* Sc5HfMn4 [P4/mmm]: PET-OMat-S (machine-learned potential) (remark: doubtful: it relaxed to a cell whose proportions differ from the given one's by over 8%) heat of formation 0.08 eV per atom
* trigonal Ga3PBiSb [P3m1]: DFT-LDA lowest optical phonon frequency at Γ (imaginary shown as negative) 34.29 cm^-1
* C2H4FNS [P-1]: rev-vdW-DF2 computed min. direct gap 2.859 eV
* monoclinic Zn3AsCl3 [Pm]: PET-OMAD-S (machine-learned potential) heat of formation -0.77 eV per atom